Crystal	Case	Method	Remark	Activation barrier from the adsorbed reactant [eV]
reaction Co(Me-amd)* → Co(CH3NC(CH3)NCH2)* + H* on Al/Co-terminated CoAl(110)	Me-amd: N,N'-dimethylacetamidinate	optB88-vdW//rev-vdW-DF2	the same calculation in rev-vdW-DF2 missed its lab check	0.39